Computed values

HfO$_{2}$ on SiO$_{2}$ on Si(110), Si dangling bond (backed by three Si, a centre of the Pb family) with added H near the interface, at a depth of 0.6 Å in Si, measured from interface 4 between its lower (110) face and SiO$_{2}$ by r2SCAN (remark: one site in one model; shallow levels aren't counted; a lower structure may be missing) => Fermi-level-independent charge state within the band gap of Si 0.00 e